the transition state for the oxidative addition reaction IrCl3 + HI → IrHCl3I in the gas phase (triplet path) was studied in ωB97X-D3(BJ), where its modulus of the imaginary frequency ω‡ equals 620 cm^-1, its sum of Hirshfeld charges on the atoms of the first reactant equals -0.24 e and its net spin population on the first reactant fragment equals 2.00.
Within ωB97X-D3(BJ), the transition state for the oxidative addition reaction Mo(CH2CHCHCH2)2 + H2 → MoH2(CH2CHCHCH2)2 in the gas phase (triplet path, step 2 of 2) is found to have a modulus of the imaginary frequency ω‡ of 721 cm^-1, a sum of Hirshfeld charges on the atoms of the first reactant of 0.11 e and a net spin population on the first reactant fragment of 1.96.
the gas-phase protonolysis TS for Zr(OH)3Cl + H2O → Zr(OH)4 + HCl (singlet path) was studied in ωB97X-D3(BJ), where its modulus of the imaginary frequency ω‡ equals 236 cm^-1 and its sum of Hirshfeld charges on the atoms of the first reactant equals 0.03 e.
Within ωB97X-D3(BJ), the transition state for the gas-phase silylation reaction IrCl(CO)3 + SiHCl3 → Ir(SiCl3)(CO)3 + HCl (singlet path, step 1 of 2) is found to have a modulus of the imaginary frequency ω‡ of 104 cm^-1, an Ir···H separation in the additional bonding contact between the reactants of 1.84 Å, a bond order (Mayer) of the additional Ir···H bonding interaction between the reactants of 0.20 and a sum of Hirshfeld charges on the atoms of the first reactant of 0.05 e.
Within ωB97X-D3(BJ), the transition state of the gas-phase oxidative addition Rh(acac)(cod) + CH3OH → RhH(CH3O)(acac)(cod) (singlet path; acac: acetylacetonate, cod: 1,5-cyclooctadiene) is found to have a modulus of the imaginary frequency ω‡ of 1198 cm^-1 and a sum of Hirshfeld charges on the atoms of the first reactant of 0.20 e.
the transition state of the gas-phase oxidative addition Rh(Me-amd)(CO) + CH3CH2I → Rh(Me-amd)(C2H5)I(CO) (singlet path; Me-amd: N,N'-dimethylacetamidinate) was studied in ωB97X-D3(BJ), where its modulus of the imaginary frequency ω‡ equals 290 cm^-1 and its sum of Hirshfeld charges on the atoms of the first reactant equals -0.06 e.